| Compound | Space group | Case | Theory | Result | observed |
|---|---|---|---|---|---|
| KMo(PO4)2 | C2/m | - | r²SCAN+U | calculated density 3.13 g/cm^3 | - |
| Na2Rh12Ge7 | P-6 | - | DFT (r2SCAN) | calculated density 9.18 g/cm^3; E<sub>compound</sub> − E<sub>competing</sub> phases -8 meV atom⁻¹; cohesion energy 5.00 eV atom⁻¹; Fermi-level density of states 0.46 per eV per atom | - |
| LaYSc<sub>2</sub>Te<sub>6</sub> | P2<sub>1</sub>/m | - | r²SCAN+rVV10 | calculated density 5.82 g/cm^3; cohesion energy 4.81 eV atom⁻¹ | - |
| Sc<sub>2</sub>GeS | R-3m | - | r²SCAN+rVV10 | calculated density 4.19 g/cm^3; E<sub>compound</sub> − E<sub>competing</sub> phases 29 meV atom⁻¹; cohesion energy 5.44 eV atom⁻¹; Fermi-level density of states 0.21 per eV per atom | - |
| La<sub>8</sub>MgHf<sub>15</sub>Ir<sub>16</sub> | P-4m2 | - | DFT (r2SCAN) | calculated density 12.80 g/cm^3; E<sub>compound</sub> − E<sub>competing</sub> phases 12 meV atom⁻¹; cohesion energy 6.94 eV atom⁻¹; Fermi-level density of states 0.83 per eV per atom | - |
| Zn<sub>2</sub>Ge<sub>2</sub>As<sub>3</sub>P | C2 | - | DFT (r2SCAN) | calculated density 5.06 g/cm^3; E<sub>compound</sub> − E<sub>competing</sub> phases 3 meV atom⁻¹; cohesion energy 3.08 eV atom⁻¹ | - |
| Y<sub>7</sub>RhV<sub>8</sub>O<sub>32</sub> | I-4 | - | r²SCANh | calculated density 4.92 g/cm^3; E<sub>compound</sub> − E<sub>competing</sub> phases 74 meV atom⁻¹ | - |
| Mn<sub>3</sub>Pt<sub>7</sub> | Cmmm | - | DFT (r2SCAN) | calculated density 17.02 g/cm^3; E<sub>compound</sub> − E<sub>competing</sub> phases 6 meV atom⁻¹; cohesion energy 5.50 eV atom⁻¹; Fermi-level density of states 0.60 per eV per atom | - |
| MnGe<sub>2</sub>Se<sub>4</sub> | R-3m | - | r²SCAN+U+rVV10 | calculated density 5.61 g/cm^3; E<sub>compound</sub> − E<sub>competing</sub> phases 59 meV atom⁻¹; Fermi-level density of states 0.23 per eV per atom | - |
| BaNb2O6 | Pmma | - | r²SCAN+rVV10 | calculated density 5.53 g/cm^3; E<sub>compound</sub> − E<sub>competing</sub> phases 38 meV atom⁻¹; cohesion energy 6.78 eV atom⁻¹ | BaNb2O6 (phase not stated): density = 5.44 g/cm³ |
| CaBPO5 | P3121 | - | DFT (r2SCAN) | calculated density 3.16 g/cm^3; E<sub>compound</sub> − E<sub>competing</sub> phases -7 meV atom⁻¹; cohesion energy 6.10 eV atom⁻¹ | density = 3.15 g/cm³ (trigonal, X-ray density) |
| Ca16ScSn14O46(NO2) | P-1 | no spin | r²SCANh | calculated density 5.24 g/cm^3 | - |
| Co3N | P6322 | - | DFT (r2SCAN) | calculated density 8.19 g/cm^3; E<sub>compound</sub> − E<sub>competing</sub> phases 174 meV atom⁻¹; cohesion energy 4.57 eV atom⁻¹; Fermi-level density of states 0.43 per eV per atom | Co3N (hexagonal close-packed): density = 7.92 g/cm³ |
| tetragonal barium peroxide | I4/mmm | - | r²SCAN+rVV10 | calculated density 5.74 g/cm^3; E<sub>compound</sub> − E<sub>competing</sub> phases -218 meV atom⁻¹; cohesion energy 4.81 eV atom⁻¹ | density = 5.43 g/cm³ (tetragonal) |
| CsGdMgS3 | Cmcm | - | DFT (r2SCAN) | calculated density 3.89 g/cm^3; E<sub>compound</sub> − E<sub>competing</sub> phases 23 meV atom⁻¹; cohesion energy 4.49 eV atom⁻¹ | - |
| Ba<sub>12</sub>FeRu<sub>3</sub>O<sub>28</sub> | P1 | - | DFT (r2SCAN) | calculated density 5.90 g/cm^3; E<sub>compound</sub> − E<sub>competing</sub> phases 152 meV atom⁻¹; cohesion energy 4.90 eV atom⁻¹ | - |
| CsIn<sub>5</sub>S<sub>8</sub> | C2/m | - | r²SCAN+rVV10 | calculated density 4.77 g/cm^3; E<sub>compound</sub> − E<sub>competing</sub> phases -4 meV atom⁻¹; cohesion energy 3.66 eV atom⁻¹ | - |
| Ba<sub>2</sub>ZnSb<sub>2</sub> | Ibam | - | DFT (r2SCAN) | calculated density 5.35 g/cm^3; E<sub>compound</sub> − E<sub>competing</sub> phases -64 meV atom⁻¹; cohesion energy 3.20 eV atom⁻¹ | - |
| MoSe<sub>7</sub>F<sub>48</sub> | R-3 | - | HSE06+D3 | calculated density 3.15 g/cm^3; E<sub>compound</sub> − E<sub>competing</sub> phases 1 meV atom⁻¹ | - |
| V<sub>3</sub>CrIr<sub>4</sub> | Cmmm | - | DFT (r2SCAN) | calculated density 14.77 g/cm^3; E<sub>compound</sub> − E<sub>competing</sub> phases 24 meV atom⁻¹; cohesion energy 6.24 eV atom⁻¹; Fermi-level density of states 0.71 per eV per atom | - |
| In3GaP4 | P-43m | - | DFT (r2SCAN) | calculated density 4.60 g/cm^3; E<sub>compound</sub> − E<sub>competing</sub> phases 19 meV atom⁻¹; cohesion energy 3.34 eV atom⁻¹ | - |
| MnPd<sub>5</sub> | Cmmm | - | DFT (r2SCAN) | calculated density 10.92 g/cm^3; cohesion energy 4.22 eV atom⁻¹; Fermi-level density of states 0.713 per eV per atom | - |
| MgPt<sub>4</sub>Cu | Cmmm | - | DFT (r2SCAN) | calculated density 16.37 g/cm^3; E<sub>compound</sub> − E<sub>competing</sub> phases 86 meV atom⁻¹; cohesion energy 5.11 eV atom⁻¹; Fermi-level density of states 0.59 per eV per atom | - |
| AgTa<sub>2</sub>F<sub>12</sub> | P-1 | - | r²SCAN+D4 | calculated density 5.35 g/cm^3; E<sub>compound</sub> − E<sub>competing</sub> phases -12 meV atom⁻¹ | - |
| Hf<sub>3</sub>Al<sub>3</sub>N | Fd-3m | - | DFT (r2SCAN) | calculated density 9.41 g/cm^3; E<sub>compound</sub> − E<sub>competing</sub> phases 37 meV atom⁻¹; cohesion energy 5.82 eV atom⁻¹; Fermi-level density of states 0.41 per eV per atom | - |
| Sc<sub>4</sub>RhCu<sub>3</sub> | Pmmm | - | DFT (r2SCAN) | calculated density 5.83 g/cm^3; E<sub>compound</sub> − E<sub>competing</sub> phases 8 meV atom⁻¹; cohesion energy 4.62 eV atom⁻¹; Fermi-level density of states 0.69 per eV per atom | - |
| Pr<sub>3</sub>Ni<sub>4</sub>Ga<sub>4</sub> | I-43m | - | DFT (r2SCAN) | calculated density 7.63 g/cm^3; E<sub>compound</sub> − E<sub>competing</sub> phases 18 meV atom⁻¹; Fermi-level density of states 0.60 per eV per atom | - |
| ZrNiGe<sub>2</sub> | P4/nmm | - | DFT (PBEsol) | calculated density 7.77 g/cm^3; E<sub>compound</sub> − E<sub>competing</sub> phases 32 meV atom⁻¹; Fermi-level density of states 0.61 per eV per atom | - |
| AgCuZnSiTe4 | I-4 | - | r²SCAN+rVV10 | calculated density 5.80 g/cm^3; E<sub>compound</sub> − E<sub>competing</sub> phases 2 meV atom⁻¹; cohesion energy 3.16 eV atom⁻¹ | - |
| ScZrPt | Pnma | - | DFT (r2SCAN) | calculated density 8.99 g/cm^3; cohesion energy 6.07 eV atom⁻¹; Fermi-level density of states 0.853 per eV per atom | - |
| Mo5As4 | I4/m | - | DFT (r2SCAN) | calculated density 8.48 g/cm^3; E<sub>compound</sub> − E<sub>competing</sub> phases -80 meV atom⁻¹; cohesion energy 4.71 eV atom⁻¹; Fermi-level density of states 0.41 per eV per atom | - |
| Ti<sub>3</sub>CO<sub>3</sub> | P2<sub>1</sub>/m | - | DFT (r2SCAN) | calculated density 4.54 g/cm^3; E<sub>compound</sub> − E<sub>competing</sub> phases 27 meV atom⁻¹; cohesion energy 6.86 eV atom⁻¹; Fermi-level density of states 0.25 per eV per atom | - |